Pb5Zr4TiO15 [Cm] by r2SCAN -> depth of the electron polaron state below the conduction band minimum 1.83 eV, self-trapping energy of the electron polaron 0.77 eV, electron self-trapping energy at a metal or metalloid site 0.77 eV
InNbO₃ [R3̄, no. 148] by r2SCAN+rVV10 -> depth of the electron polaron state below the conduction band minimum 1.18 eV, self-trapping energy of the electron polaron 0.52 eV, E_CBM − E_level for an electron self-trapped on niobium 1.18 eV
Ba₂TiO₄ [P2₁/c, no. 14] by r2SCAN -> depth of the electron polaron state below the conduction band minimum 2.01 eV, self-trapping energy of the electron polaron 0.67 eV, electron self-trapping energy at a metal or metalloid site 0.67 eV
monoclinic AlNbO₄ by r2SCAN -> depth of the electron polaron state below the conduction band minimum 1.20 eV, self-trapping energy of the electron polaron 0.38 eV, E_CBM − E_level for an electron self-trapped on niobium 1.20 eV
Rb₂Nb₃Cl₉ [C2/m, no. 12] by r2SCAN -> depth of the electron polaron state below the conduction band minimum 0.81 eV, self-trapping energy of the electron polaron 0.38 eV, electron self-trapping energy at a metal or metalloid site 0.38 eV
Ag₂Mo₂O₇ [P1̄, no. 2] by r2SCAN -> depth of the electron polaron state below the conduction band minimum 0.80 eV, self-trapping energy of the electron polaron 0.28 eV
Ca₃Si₂O₇ [P2₁/c, no. 14] by r2SCAN -> depth of the electron polaron state below the conduction band minimum 2.19 eV, self-trapping energy of the electron polaron 0.07 eV
Sc₂TiO₅ [Cmc2₁, no. 36] by r2SCAN -> depth of the electron polaron state below the conduction band minimum 1.44 eV, self-trapping energy of the electron polaron 0.58 eV, electron self-trapping energy at a metal or metalloid site 0.58 eV